DFT results

Crystal	Case	Method	Remark	Result
amorphous phase of In-Ga-Zn-O with 3:2:1 cation stoichiometry	O atom (bonded to 2 In and 1 Ga; 3.74 Å from the defect) at interstitial H (charge +1; as a hydroxyl; nearest metals Ga at 2.4 Å, In at 2.6 Å, Ga at 2.7 Å, Ga at 2.7 Å and In at 3.2 Å)	r²SCAN	such values missed their lab check; a learned potential made the glass	¹⁷O quadrupolar coupling constant C_Q 5.56 MHz; quadrupolar asymmetry 0.51
amorphous In-Zn oxide (In:Zn = 2:1)	O atom (bonded to 2 In and 2 Zn; 3.74 Å from the defect) at interstitial H (charge +1; as a hydroxyl; nearest metals In at 2.5 Å, In at 2.6 Å, Zn at 2.7 Å, In at 2.8 Å and Zn at 2.9 Å)	r²SCAN	such values missed their lab check; a learned potential made the glass	¹⁷O quadrupolar coupling constant C_Q 2.00 MHz; quadrupolar asymmetry 0.44
amorphous InZnO_x (In/Zn = 1/3)	O atom (bonded to 1 In and 3 Zn; 3.27 Å from the defect) at interstitial H (charge +1; as a hydroxyl; nearest metals Zn at 2.2 Å, Zn at 2.3 Å, Zn at 2.5 Å, Zn at 2.7 Å and Zn at 2.7 Å)	r²SCAN	such values missed their lab check; a learned potential made the glass	¹⁷O quadrupolar coupling constant C_Q -2.13 MHz; quadrupolar asymmetry 0.53
amorphous phase of In-Ga-Zn-O with 3:1:1 cation stoichiometry	O atom (bonded to 3 In and 1 Ga at 1.94 to 2.41 Å), melt-quench model no. 8, without defects	r²SCAN	such values missed their lab check; a learned potential made the glass; the sign means little, as η is near 1	¹⁷O quadrupolar coupling constant C_Q 1.79 MHz; quadrupolar asymmetry 0.94
amorphous InZnO_x (In/Zn = 5/1)	O atom (bonded to 4 In at 2.13 to 2.31 Å), melt-quench model no. 5, without defects	r²SCAN	such values missed their lab check; a learned potential made the glass	¹⁷O quadrupolar coupling constant C_Q 3.52 MHz; quadrupolar asymmetry 0.16
amorphous InZnO_x (In/Zn = 1/5)	O atom (bonded to 4 Zn; 2.93 Å from the defect) at an O vacancy (charge +2; the missing O was bonded to 4 Zn; nearest metals Zn at 1.9 Å, Zn at 1.9 Å, Zn at 2.1 Å, Zn at 2.3 Å and Zn at 3.4 Å)	LAK on r2SCAN geometries	such values missed their lab check; a learned potential made the glass; includes a lasting rearrangement of the glass	¹⁷O quadrupolar coupling constant C_Q 1.36 MHz
amorphous GaZnO_x (Ga/Zn = 1/2)	O atom (bonded to 1 Ga and 2 Zn at 1.80 to 1.95 Å), melt-quench model no. 7, without defects	r²SCAN	such values missed their lab check; a learned potential made the glass	¹⁷O quadrupolar coupling constant C_Q 4.97 MHz; quadrupolar asymmetry 0.47
amorphous GaZnO_x (Ga/Zn = 2/1)	O atom (bonded to 3 Ga; 2.98 Å from the defect) at an O vacancy (charge +2; the missing O was bonded to 3 Ga; nearest metals Ga at 2.0 Å, Ga at 2.5 Å, Ga at 3.1 Å, Ga at 3.5 Å and Ga at 3.5 Å)	HSE06 on r2SCAN geometries	such values missed their lab check; a learned potential made the glass	¹⁷O quadrupolar coupling constant C_Q 7.22 MHz
amorphous In-Ga-Zn oxide (In:Ga:Zn = 1:4:1)	O atom (bonded to 1 In, 1 Ga and 1 Zn at 1.82 to 2.18 Å), defect-free, quenched sample 5	HSE06 on r2SCAN geometries	such values missed their lab check; a learned potential made the glass	¹⁷O quadrupolar coupling constant C_Q 4.24 MHz
amorphous phase of In-Ga-Zn-O with 1:3:6 cation stoichiometry	O atom (bonded to 1 In and 3 Zn; 3.83 Å from the defect) at interstitial H (charge +1; as a hydroxyl; nearest metals Zn at 2.3 Å, Zn at 2.4 Å, Ga at 2.5 Å, Zn at 2.6 Å and Ga at 2.7 Å)	LAK on r2SCAN geometries	such values missed their lab check; a learned potential made the glass; the sign means little, as η is near 1	¹⁷O quadrupolar coupling constant C_Q -2.79 MHz
amorphous InGaO_x (In/Ga = 1/1)	O atom (bonded to 1 In and 2 Ga; 3.02 Å from the defect) at an O vacancy (charge +2; the missing O was bonded to 3 In; nearest metals In at 2.7 Å, In at 2.7 Å, Ga at 2.8 Å, In at 2.9 Å and In at 3.2 Å)	LAK on r2SCAN geometries	such values missed their lab check; a learned potential made the glass	¹⁷O quadrupolar coupling constant C_Q 4.42 MHz
amorphous phase of In-Ga-Zn-O with 1:1:2 cation stoichiometry	O atom (bonded to 1 Ga and 2 Zn; 3.76 Å from the defect) at an O vacancy holding one H (charge -1; as H on metal; the missing O was bonded to 1 In, 1 Ga and 1 Zn; nearest metals Ga at 1.7 Å, In at 2.2 Å, Zn at 2.4 Å, Zn at 3.1 Å and Zn at 3.2 Å)	HSE06 on r2SCAN geometries	such values missed their lab check; a learned potential made the glass; it may ionize in a larger cell; metals trap two of the electrons, and in HSE06 such forms are almost never as stable as charge +1	¹⁷O quadrupolar coupling constant C_Q 4.43 MHz